Calculated properties

Calculations on a parallel bilayer of BN in Ab Ab stacking (εxx = εyy = -4%, atomic planes listed from the bottom, A/B/C for anions and a/b/c for cations) with DFT-LDA (remark: not checked against measurements) yield an energy relative to Ab Bc stacking of 22.62 meV per unit cell and an interlayer separation measured between the facing planes of atoms of 3.536 Å.